Relaxed structures from a DFT study of interstitial O near the interface of amorphous Al2O3 on amorphous InGa3Zn2O8

They can include metastable forms and reference structures, such as a clean host or a free molecule. Learned potentials proposed many of the starting structures, and made any amorphous part.

A periodic cell (Al104Ga60In20O317Zn40, charge +2), relaxed in HSE06:
541
Lattice="11 11 0 -11 11 0 0 0 25.3497" pbc="T T T"
Ga -2.606 14.798 0.13
Ga -2.633 3.888 0.217
O -3.154 9.358 0.235
O 7.892 9.367 0.211
O 0.266 9.866 0.243
In 2.582 14.893 0.347
O 0.293 20.892 0.274
In 2.555 3.905 0.404
O -5.388 7.19 0.729
Zn -3.456 11.318 0.695
Zn 7.513 11.292 0.703
Zn -7.391 11.701 0.676
Zn 3.597 11.686 0.678
O 5.931 7.124 0.905
Ga -1.43 9.047 0.916
Ga 5.558 16.232 0.948
Ga -1.397 20.102 0.9
Ga 3.284 7.283 1.042
Ga -5.378 16.23 0.97
Ga 3.442 18.317 0.979
O 3.745 5.475 1.113
O 3.696 16.452 1.116
O -2.091 5.451 1.163
In -0.08 6.152 1.214
O 1.44 7.696 1.192
O -5.15 14.208 1.218
O 5.783 14.171 1.194
O -2.054 16.34 1.155
In -0.039 17.165 1.186
O 1.511 18.693 1.181
O -1.87 13.692 1.44
O -1.99 2.832 1.603
Zn 0.099 13.827 1.574
O 0.365 0.989 1.733
Zn -0.043 2.879 1.656
O 0.423 11.927 1.683
O -7.986 13.331 1.693
O 2.928 13.322 1.677
Zn 1.448 9.741 1.847
O 3.294 10.142 1.78
O -7.709 10.152 1.768
Zn -9.544 9.681 1.88
O -1.995 10.495 2.131
O 8.986 10.525 2.164
O 6.287 11.357 2.218
O -1.133 7.761 2.337
O -4.599 11.462 2.271
O -1.129 18.781 2.278
O 0.741 4.493 2.354
O 0.652 15.487 2.378
Ga 6.048 13.108 2.626
Zn -2.721 17.466 2.633
O 3.924 7.795 2.732
Ga -4.842 13.202 2.685
O -5.023 5.506 2.79
Zn -2.71 6.398 2.787
O -7.097 7.81 2.751
O -4.997 16.452 2.873
Zn -2.065 14.729 2.965
O -3.764 7.981 3.108
Ga -0.661 11.34 3.054
Ga 10.297 11.401 3.12
Ga 5.627 7.272 3.226
Zn -2.303 3.682 3.261
Ga -5.409 7.288 3.299
O 7.283 7.98 3.271
Ga -7.159 9.896 3.478
Ga 3.845 9.923 3.494
In -3.702 9.977 3.451
In 7.287 10.008 3.494
Ga -8.154 13.027 3.465
Ga 2.815 13.048 3.468
O 0.4 9.811 3.569
O 0.375 20.843 3.583
O 1.013 6.732 3.929
Ga -0.252 8.056 3.948
O 7.285 13.476 3.937
O -6.288 13.551 3.906
O 4.636 13.572 3.856
Zn -6.273 15.585 3.945
Zn 4.739 15.614 3.918
Ga -0.333 19.109 3.924
O -3.54 13.663 3.952
O 0.912 17.761 4
Ga 1.263 4.831 4.09
Ga 1.198 15.85 4.092
O -2.038 16.241 4.081
O -8.118 11.383 4.179
O 2.851 11.395 4.167
O -0.938 12.723 4.248
O -0.986 1.823 4.305
O -2.286 5.233 4.317
Zn 2.796 18.151 4.314
Zn 2.868 7.141 4.362
O -5.574 9.75 4.372
O 5.414 9.786 4.423
O 1.781 2.975 4.575
O 1.711 13.964 4.593
O 3.043 16.206 4.67
O 3.106 5.193 4.759
O -8.04 8.938 5.024
O 2.96 8.948 5.034
O -2.423 10.631 4.968
O 8.575 10.691 4.999
O -5.898 7.207 5.131
O 5.059 7.218 5.115
Zn -9.411 10.342 5.12
Zn 1.576 10.34 5.109
Ga -2.655 12.47 5.141
Ga 8.295 12.542 5.212
O -0.909 8.023 5.641
Ga -5.596 13.431 5.645
Ga 5.443 13.505 5.568
O 5.885 15.298 5.624
O -1.025 19.056 5.603
Zn -0.122 13.737 5.739
O -5.074 15.242 5.722
In -3.04 15.502 5.653
O 0.425 15.678 5.836
Zn -0.299 2.921 5.883
O 0.546 4.707 5.851
Ga -6.37 8.853 5.957
Ga 4.619 8.861 5.978
O -4.343 12.19 6.085
O 6.611 12.217 6.109
In -3.194 4.979 6.207
Zn -0.234 17.413 6.382
O -2.249 2.871 6.506
In 2.457 3.916 6.532
Zn 5.022 5.902 6.454
O -2.145 13.761 6.466
In 2.411 14.928 6.542
Zn 4.802 16.894 6.457
Zn -0.242 6.339 6.612
In -1.9 9.534 6.702
In 9.066 9.597 6.738
O 0.578 10.313 6.706
O 4.009 13.482 6.741
O 0.578 21.291 6.713
O -7.006 13.459 6.804
O -3.157 17.743 6.855
O -6.427 10.446 6.986
O 4.505 10.445 7.011
O -3.918 9.143 7.221
O -2.168 16.729 7.22
O 7.066 9.28 7.362
Ga -4.649 10.814 7.37
Ga 6.263 10.898 7.354
O 0.963 13.483 7.441
O 1.258 18.046 7.449
O 0.974 2.519 7.474
O -1.816 5.733 7.468
O 1.36 7.062 7.519
O -4.338 17.448 7.526
O -4.691 6.002 7.68
O 3.581 16.136 7.744
O 3.836 5.109 7.77
O -6.774 8.035 7.758
O 4.281 8.053 7.838
Ga 0.852 8.763 7.775
Zn -9.581 11.629 7.776
Zn 1.502 11.619 7.763
Ga 0.832 19.747 7.789
O -2.237 11.244 8.083
O 8.904 11.309 8.114
Ga 4.41 12.961 8.45
O -0.924 19.8 8.442
O -0.887 8.865 8.473
Ga -6.617 12.83 8.481
In -3.008 13.238 8.468
In 8.051 13.247 8.506
Ga -7.147 9.747 8.642
Zn 2.928 6.768 8.697
Ga 3.841 9.832 8.697
O -4.897 12.175 8.68
O 6.097 12.207 8.703
Zn 2.817 17.721 8.705
In -4.82 7.816 8.8
O 2.028 9.519 8.923
O -7.907 11.649 8.862
O 3.132 11.753 8.889
O -4.024 15.079 8.862
In 6.157 7.976 8.989
O -8.958 9.407 8.952
Ga 5.472 15.844 8.996
O -3.862 4.005 9.116
Ga -5.753 15.67 9.086
Ga 0.373 2.771 9.245
Ga 0.298 13.778 9.184
Zn -2.206 5.18 9.259
Zn -2.398 16.194 9.293
O -1.435 14.309 9.448
O -1.34 3.25 9.555
O -5.521 9.7 9.618
O 0.263 0.882 9.698
O 0.193 11.915 9.675
O 4.456 14.332 9.654
O 5.4 9.767 9.76
Ga -1.454 10.965 9.779
Ga 9.578 10.995 9.832
O -6.589 14.154 9.756
O 1.561 14.943 9.842
O 1.625 3.975 9.866
Ga -1.484 7.931 9.939
Ga -1.478 18.908 9.938
O -6.122 6.314 9.986
O 4.959 6.262 9.951
O -3.18 7.256 9.958
O -3.184 18.215 9.965
O -0.876 17.204 10.149
O -0.809 6.29 10.317
Zn -9.098 10.983 10.365
Zn 1.875 11.086 10.357
O -2.815 12.078 10.538
Zn -4.738 11.243 10.576
Zn 6.278 11.349 10.592
O 8.206 12.065 10.588
O 2.097 17.888 10.639
O 2.342 6.894 10.734
Ga 3.044 14.357 10.835
Ga 3.002 3.29 10.931
O -1.25 9.512 10.988
O -1.238 20.483 10.978
In 0.781 5.43 11.233
In 0.69 16.394 11.178
O 2.943 9.847 11.337
O -8.019 9.776 11.355
O -8.608 12.682 11.534
O 2.408 12.751 11.509
In -1.835 2.654 11.702
Ga 4.266 6.425 11.722
In -1.868 13.599 11.702
Zn -3.205 6.337 11.772
Zn -3.304 17.332 11.815
Ga 4.415 17.371 11.778
Ga 2.18 19.262 11.9
Ga 2.197 8.35 11.974
O -0.071 14.559 12.049
O 3.552 15.662 12.045
O -0.011 3.597 12.071
O 3.541 4.657 12.052
O -5.703 12.011 12.08
O 5.297 12.094 12.088
O -2.857 15.479 12.108
O -2.809 4.493 12.153
O 5.946 7.036 12.337
O -4.952 6.95 12.42
Zn 3.672 11.189 12.53
Zn -7.326 11.102 12.57
O -0.725 1.075 12.809
Ga 1.06 1.475 12.846
O -0.719 12.055 12.812
Ga 1.06 12.514 12.812
Ga -1.182 20.102 12.848
Ga -1.169 9.128 12.857
O -2.581 18.884 12.934
O -2.525 7.877 12.956
O 0.598 8.325 12.982
O 3.468 18.46 12.994
O 0.585 19.307 12.957
O 3.446 7.506 13.061
O 0.72 5.659 13.321
O 0.64 16.645 13.271
Ga -4.824 12.853 13.422
Ga 6.191 12.893 13.442
Ga 6.657 8.298 13.528
O -9.04 11.007 13.543
O 1.973 11.05 13.525
Ga -4.276 8.265 13.564
O -2.977 13.112 13.596
O 8.036 13.132 13.623
O -5.008 14.667 13.675
O 6.004 14.7 13.704
Al -3.164 4.118 13.845
Al 0.168 4.075 13.85
Zn 4.136 4.17 13.792
O -4.445 10.058 13.803
O 6.528 10.086 13.792
Al -3.186 15.098 13.821
Al 0.13 15.064 13.828
Zn 4.125 15.151 13.781
O 1.372 2.78 14.035
O 1.358 13.801 14.023
Al 0.727 7.08 14.3
Al 0.704 18.058 14.257
O 9.709 10.034 14.423
O -1.279 10.034 14.45
O -1.454 4.048 14.593
Ga -1.555 11.947 14.587
Ga 9.435 11.962 14.579
O -1.484 15.028 14.577
O -3.491 5.628 14.808
Al -7.257 7.506 14.84
O -3.507 16.627 14.769
Al 3.743 7.521 14.885
O 4.21 5.725 15.041
O 4.211 16.719 15.029
O -5.215 7.626 15.112
O 5.785 7.632 15.103
O -7.595 9.305 15.108
O 3.408 9.328 15.123
O -5.477 12.372 15.132
O 5.526 12.391 15.143
Al -8.963 10.465 15.191
Al 2.046 10.489 15.168
O 2.095 6.833 15.328
O -0.657 7.299 15.327
Al -4.518 10.855 15.344
Al 6.477 10.871 15.34
O 2.087 17.815 15.263
O -0.676 18.29 15.288
O 3.319 3.447 15.517
O 3.309 14.446 15.513
Al -5.113 5.808 15.64
Al -5.111 16.808 15.636
Al -2.213 6.51 15.747
Al -2.228 17.504 15.726
Al 1.507 2.523 15.818
Al 1.5 13.526 15.809
O -0.44 1.92 15.866
O 0.849 4.302 15.859
Al 2.545 5.143 15.873
O -2.922 11.395 15.913
O 8.08 11.392 15.91
O -0.436 12.921 15.857
O 0.829 15.303 15.856
Al 2.537 16.143 15.854
Al -1.025 20.001 15.912
Al -1.016 9.008 15.956
O 0.716 9.665 16.04
O -2.698 8.236 16.102
O -8.675 11.967 16.052
O 2.33 11.975 16.054
O -2.694 19.233 16.1
O 0.69 20.654 16.053
Al -6.181 13.714 16.179
Al 4.816 13.729 16.185
Al -1.134 3.583 16.377
Al -1.136 14.581 16.371
O -5.229 9.808 16.544
O 5.78 9.815 16.54
O -5.137 15.139 16.481
O 5.855 15.149 16.5
Al 6.64 8.231 16.743
Al -4.363 8.226 16.753
Al -6.892 9.352 16.756
Al 4.115 9.373 16.762
O -1.943 5.199 16.938
O -1.954 16.195 16.919
O -2.835 2.891 16.956
O -6.911 7.638 17.007
O 4.097 7.655 17.014
O -2.831 13.885 16.958
O -4.245 6.389 17.185
O -4.246 17.388 17.17
Al -3.614 4.44 17.364
Al -3.614 15.428 17.361
Al -2.945 12.227 17.482
Al 8.059 12.23 17.476
O 2.653 5.305 17.617
O -8.065 10.2 17.63
O 2.638 16.309 17.596
O 2.96 10.217 17.658
O -6.613 12.954 17.667
O 4.393 12.968 17.676
O 1.631 2.584 17.768
Al 1.209 9.636 17.771
O 1.627 13.584 17.766
Al 1.184 20.625 17.79
Al -8.24 12.032 17.915
Al 2.77 12.047 17.917
O -0.721 9.133 18.098
Al 2.931 17.973 18.149
O -0.582 3.488 18.193
Al 2.934 6.979 18.154
O 1.486 7.975 18.242
O -0.584 14.487 18.191
O 1.481 18.961 18.247
O -0.714 20.128 18.15
O -4.37 11.635 18.336
O 6.633 11.633 18.333
Al 1.28 15.347 18.347
Al 1.286 4.342 18.36
Al 0.018 1.822 18.537
O -4.063 8.545 18.48
O 6.936 8.544 18.47
O -1.534 11.835 18.475
O 9.456 11.833 18.486
Al 0.024 12.822 18.541
O 0.224 5.742 18.609
O -10.012 11.231 18.583
O 0.995 11.225 18.585
O 0.215 16.74 18.613
Al -3.65 6.845 18.94
Al -3.658 17.842 18.932
Al -1.437 5.073 18.952
Al -0.152 7.45 18.961
Al -1.44 16.068 18.956
Al -0.162 18.449 18.974
O -3.392 4.795 19.086
O -1.904 6.879 19.084
O -3.403 15.789 19.082
O -1.915 17.866 19.09
Al -5.782 12.56 19.209
Al 5.236 12.572 19.213
Al -1.438 10.268 19.335
Al -4.527 10.075 19.393
Al 6.48 10.078 19.378
Al 9.553 10.269 19.357
O -6.19 9.37 19.631
O 4.834 9.359 19.67
O -7.515 11.937 19.667
O 3.498 11.951 19.673
O 3.548 6.809 19.781
O 3.573 17.797 19.762
O 1.996 4.248 20.077
O -4.932 6.449 20.104
O 6.055 6.453 20.096
O -4.975 13.929 20.134
O 6.07 13.918 20.136
O 2.012 15.248 20.054
O 0.576 1.915 20.247
O -2.931 10.106 20.218
O 8.055 10.076 20.233
O 0.589 12.902 20.251
Al 1.104 11.149 20.474
Al -9.914 11.169 20.476
Al -4.766 15.712 20.522
Al 6.257 15.707 20.524
Al -5.995 7.846 20.615
O 2.231 9.743 20.613
O -8.809 9.751 20.593
O -5.195 11.472 20.62
O 5.814 11.473 20.623
O -1.122 4.705 20.674
O 0.286 7.508 20.679
Al 5.006 7.84 20.654
Al -7.129 10.472 20.675
Al 3.902 10.496 20.675
O -1.115 15.687 20.675
O 0.274 18.499 20.693
Al 3.035 5.507 20.831
O -0.446 10.324 20.757
Al 3.057 16.502 20.815
O -0.465 21.355 20.782
Al 1.406 3.041 21.25
Al 1.452 14.027 21.224
O 4.469 4.642 21.437
O 4.475 15.598 21.391
Al 0.13 5.836 21.522
Al 1.835 8.139 21.533
Al -4.352 12.828 21.466
Al 6.681 12.821 21.476
Al 0.162 16.811 21.527
Al 1.821 19.155 21.526
O -4.659 8.618 21.58
O 6.337 8.58 21.659
O 1.881 6.244 21.93
O 3.695 8.138 21.923
O -7.309 8.213 21.868
Al -3.293 9.581 21.875
Al 7.709 9.559 21.896
O -2.674 13.339 21.938
O 1.915 17.266 21.91
O -3.716 4.872 22.038
O 8.354 13.334 21.984
O -3.726 15.884 22.025
Al -2.051 15.199 22.112
Al -2.024 4.216 22.151
O 2.811 13.411 22.237
O -9.891 11.416 22.276
O 1.113 11.389 22.275
O -8.22 13.459 22.261
O 0.5 3.981 22.394
O 0.591 15.007 22.365
O -6.985 10.941 22.486
O 4.039 10.898 22.492
Al -0.274 10.159 22.566
Al 4.249 14.362 22.633
Al -0.27 21.184 22.587
O -1.808 9.05 22.698
Al -6.772 14.389 22.667
O -1.791 20.052 22.708
O -1.131 6.03 22.761
O -3.794 11.094 22.848
O -5.294 13.44 22.844
O 5.735 13.438 22.844
O -1.092 17.008 22.772
O 7.209 11.074 22.87
O 0.909 8.81 23.033
Al -8.419 11.828 23.041
Al 2.597 11.788 23.031
O 0.917 19.835 23.037
Al -4.348 5.762 23.441
O -5.911 6.407 23.443
Al -2.463 12.349 23.42
Al -1.684 7.469 23.525
Al -6.706 7.924 23.469
Al 4.296 7.906 23.534
Al -5.523 10.816 23.52
Al 5.488 10.768 23.545
Al 8.534 12.34 23.464
Al -4.321 16.758 23.455
Al -1.633 18.464 23.514
O 5.123 6.41 23.619
O -0.965 11.463 23.839
O 10.045 11.474 23.881
O -1.629 14.711 23.869
O -1.66 3.776 23.951
O -3.348 7.112 24.028
Al 0.128 14.942 24.017
O -3.294 18.096 24.013
Al 0.105 3.965 24.067
O -5.541 9.152 24.136
O 5.467 9.119 24.218
O -6.876 14.466 24.431
O 4.136 14.465 24.392
O 2.968 19.022 24.637
O 2.952 8.006 24.685
O 2.188 11.495 24.683
O -8.825 11.558 24.699
O -4.302 4.578 24.829
Al 1.103 8.372 24.77
O -3.401 12.916 24.83
Al -5.216 13.601 24.764
Al 5.784 13.579 24.758
O -4.27 15.53 24.793
Al 1.142 19.387 24.773
O 5.197 11.848 24.915
O -5.781 11.857 24.93
O 7.601 12.908 24.872
O 0.988 5.151 25.018
O -0.684 7.681 24.981
Al -4.359 8.188 25.049
O 0.631 13.554 24.991
O 0.979 16.107 25.015
O -0.638 18.688 24.974
O 0.592 2.599 25.072
Al 6.708 8.15 25.065
Al 0.461 0.755 25.213
Al 0.462 11.712 25.152
